Computed values

PBEsol run on Pd₃Tl₂Se₂ (space group R-3m) finished: thermal pressure coefficient at 300 K (PBEsol) = 3.89 MPa/K
HSE06 run on Li₄HfTe₂I₄ (space group P2/m) finished: calculated minimum direct band gap = 1.50 eV
rev-vdW-DF2 run on Cd₂OF₂ (space group Cc) finished: magnetic moment per atom = 0.00 Bohr magnetons per atom
r²SCAN run on MgTi₄C₂Se (space group P-6m2) finished: ΔH_f = -0.86 eV per atom